With LC-ωPBE-D3(BJ)/SMD//B3LYP-D4, we obtain for the aqueous Ge–Si cleavage reaction between OH⁻ and Ge(OSiH$_3$)(SiH$_3$)$_2$-SiH$_3$ (a molecular model of SiGe with a native oxide overlayer) (plus 3 explicit H2O, etchant conc. 1 M, proceeding associatively) (remark: this method missed its lab check; the change with temperature is unreliable; rough, as its top isn't a saddle; ωB97M-V's barriers for Ge and SiGe are far above those from measured etch rates) a base-10 logarithm of the per-bond Eyring rate in s⁻¹ at 80 °C and an etchant concentration of 1 mol L⁻¹ of -5.5.